DFT results

Q: What does r²SCAN give for Nb2Cr4Si5 (space group Ibam)?
A: The volume per atom is 13 A^3/atom.